| Crystal | Space group | System | Functional | Result |
|---|---|---|---|---|
| scheelite-type YVO4 | I41/a | interstitial V | r2SCAN with HSE06 band edges | unpaired electrons (charge -1) 4 |
| orthorhombic Mg₅Se₄S | Immm, No. 71 | interstitial H (Hᵢ) | r2SCAN with HSE06 band edges | unpaired electrons (charge +1) 0.00; unpaired electrons (charge 0) 1; unpaired electrons (charge -1) 0.00 |